Computed values

crystal	symmetry	system	method	remark	result
Ta$_3$MoGa$_2$C$_2$	P3m1, no. 156	-	AM05	doubtful: it includes the strain energy of another functional's geometry	ΔH$_f$ -0.49 eV atom⁻¹
LaAgOSe	P4/nmm, no. 129	-	DFT-r2SCAN	-	theoretical energy gap 1.67 eV
Y$_2$Rh$_2$In	Immm, no. 71	(010) slab, thickness t = 11.6 Å	DFT-HSE06	-	theoretical energy gap 0.00 eV
BaCoF6	R-3m	neutral F vacancy, 32-atom cell	DFT-PBEsol	-	density of electronic states g(E) within roughly 0.4 eV on either side of the Fermi level 0.563 states/eV per atom; spin polarization ratio near the Fermi energy -82.05 %; net spin magnetisation per cell 7 μB; maximum site-projected spin moment 3.056 μB
HfSn$_2$GeO$_8$	Cm, no. 8	neutral oxygen vacancy (site 6 of 8), 36 atoms per supercell, pure elements as reference	r2SCAN+rVV10	doubtful: it includes the strain energy of another functional's geometry	ΔE$_f$ 5.50 eV
CaMgYZn	F-43m	(110) surface, 5.2 Å film	AM05	doubtful: it includes the strain energy of another functional's geometry	E$_{surf}$ 0.86 J/m^2
ScPdP	Pnma, no. 62	(001) slab, thickness t = 14.9 Å	DFT-HSE06	doubtful: it includes the strain energy of another functional's geometry	E$_{surf}$ 1.89 J/m^2
Ga$_4$PAs$_3$	P$\bar{4}$m2, no. 115	neutral gallium-on-arsenic antisite (site 2 of 2), 32 atoms per supercell, pure elements as reference	r2SCAN+D4	doubtful: it includes the strain energy of another functional's geometry	ΔE$_f$ 2.16 eV
CsRbPuO2Br4	Cm	-	DFT-PBEsol	-	mean Cs–neighbor distance (11 nearest neighbors) 3.687 Å; mean Rb–neighbor distance (11 nearest neighbors) 3.673 Å
In$_2$NAs	Pmc2$_1$, no. 26	neutral indium vacancy (site 2 of 2), 32 atoms per supercell, pure elements as reference	r2SCAN+SOC	-	ΔE$_f$ 3.47 eV
BaSr4InAl5	P-6m2	Mg substituting for Al (3-fold site), 1 in 20	r2SCAN+D3(BJ)-ATM+SOC	-	density of electronic states g(E) within roughly 0.4 eV on either side of the Fermi level 0.539 states/eV per atom
KInTe2	I4/mcm	neutral Te-on-In antisite, 32-atom cell	DFT-r2SCAN	-	net spin magnetisation per cell 1 μB; maximum site-projected spin moment 0.329 μB